PBEsol predicts that AlN (aluminum nitride) (under biaxial strain of -0.5% in the (0001) plane) has a strain-induced change in total energy of 0.793 meV atom⁻¹ and an average in-plane normal stress (+ tensile, − compressive) of -2.322 GPa.